{"formula": "CaZnO2", "sg": "Pna21", "case": "La on Ca's site", "xc": "r²SCAN with HSE06 band edges", "ε(+/0) − E_v [eV]": 3.77, "E_c − ε(+/0) [eV]": 0.07}
{"formula": "HfSe₂S", "sg": "P2₁/m", "xc": "HSE06 hybrid DFT", "computed 1L band gap [eV]": 1.25}
{"formula": "Hf₃Ba₂O₈", "sg": "C2/m", "case": "substitutional potassium impurity at the barium site (KBa)", "xc": "r²SCAN with HSE06 band edges", "zero-phonon line for electron capture in charge state 0 [eV]": 4.53, "E_rel (e⁻ capture at q = 0) [eV]": 1.41, "mean phonon energy of the q → q − 1 electron-capture transition with q = 0 [meV]": 49, "lower-bound estimate of the Huang–Rhys parameter S for electron trapping in charge state 0": 28.7, "classical barrier height E_b for radiationless electron capture at defect charge 0 [eV]": 1.74, "peak emission energy E_em for electron capture at charge 0 (if radiative) [eV]": 3.13}
{"formula": "LuCuO2", "sg": "P63/mmc", "case": "(10-10) surface, ending in CuO2 over 2 Lu", "xc": "r2SCAN meta-GGA", "outward shift δz of outer Cu atoms with respect to mid-slab [Å]": -0.14, "outward shift δz of outer O atoms with respect to mid-slab [Å]": -0.11}
{"formula": "ZnCu₂SiTe₃S", "sg": "Cm", "case": "interstitial hydrogen (Hᵢ), in the growth that favours it most", "xc": "r²SCAN with HSE06 band edges", "E_form (E_F at midgap) [eV]": 1.49}
{"formula": "HoCu4In", "sg": "F-43m", "case": "(110) surface, ending in 2 Cu over HoCu2In", "xc": "r2SCAN meta-GGA", "E_vac − E_F [eV]": 4.33}
{"formula": "m-zirconia", "case": "vacancy on the oxygen sublattice complexed with a substitutional titanium impurity at the zirconium site (VO–TiZr)", "xc": "PBE0", "ε(3+/2+) − E_v [eV]": 0.61, "ε(2+/+) − E_v [eV]": 3.55, "ε(+/0) − E_v [eV]": 4.56, "ε(0/-) − E_v [eV]": 4.80}
{"formula": "InMg₂Sr₃(112̄0) slab", "sg": "P3̄m1", "case": "InMg2Sr3 termination above InMg2Sr3", "xc": "r2SCAN meta-GGA", "direction-averaged surface stress (tensile positive) [N/m]": 0.6}
{"formula": "Al₂Ca₃As₄", "sg": "C2/c", "case": "aluminum interstitial (Alᵢ)", "xc": "r²SCAN with HSE06 band edges", "ε(0/-) − E_v [eV]": 1.28, "E_c − ε(0/-) [eV]": 0.45}
{"formula": "ZnMgSe₂", "sg": "I4̄2d", "xc": "r²SCAN+rVV10", "cell volume per atom [Å^3/atom]": 24.2}
{"formula": "strontium selenite", "sg": "P2₁/c", "case": "vacancy on the strontium sublattice (VSr)", "xc": "HSE06 hybrid DFT", "remark": "further charges may be stable", "ε(2+/0) − E_v [eV]": 0.66, "E_c − ε(2+/0) [eV]": 5.22, "ε(0/2-) − E_v [eV]": 1.07, "E_c − ε(0/2-) [eV]": 4.82}
{"formula": "MgBaGe(001) slab", "sg": "P4/nmm", "case": "Ba termination above Ge", "xc": "r2SCAN meta-GGA", "E_vac − E_F [eV]": 1.60}
{"formula": "MnZrGe(100) slab", "sg": "Pnma", "case": "Zr termination above Mn", "xc": "r2SCAN meta-GGA", "direction-averaged surface stress (tensile positive) [N/m]": 0.3}
{"formula": "MgZn2S3", "sg": "Imm2", "case": "(010) surface, ending in ZnS over MgS, from the bulk band edges", "xc": "r2SCAN meta-GGA", "valence band maximum below the vacuum level [eV]": 6.70}
{"formula": "double perovskite lanthanum zinc titanate", "case": "vacancy on the zinc sublattice (VZn)", "xc": "DD-RSH-CAM", "ε(2+/2-) − E_v [eV]": 1.50, "E_c − ε(2+/2-) [eV]": 4.40}
{"formula": "Y₀.₅Lu₀.₅NiO₃", "sg": "P2₁/c", "case": "disordered solid solution", "xc": "r²SCAN+U", "cell volume per atom [Å^3/atom]": 10.4}